Simulation summary

Task: estimate the DFT (PBEsol) result for the band of the symmetric In-C stretch of CH3 bonded to In (one mode per cell) at the reacting site after the step O-H* + InMe3 → O-InMe2* + CH4 on SiO2(101) (α-cristobalite, 4.9 single silanols/nm²) (1.6 nm² cell) (remark: not checked against measurements; the product may have lower forms; rough, from few k-points).
Answer: IR band intensity per simulation cell (sum over both field directions parallel to the surface) 0.0 km/mol

Q: What does DFT (PBEsol) give for the band of the scissor of CH2 bonded to C and Si (one mode per cell) at the reacting site after the step Si-H* + Si(nPr)Cl3 → Si-Si(nPr)Cl2* + HCl on hydrogen-terminated silicon (100)-(2×1) with one hydrogen atom at each end of every dimer (1.2 nm² cell) (remark: not checked against measurements; the product may have lower forms)?
A: The IR intensity per cell with the field normal to the surface is 1.7 km/mol.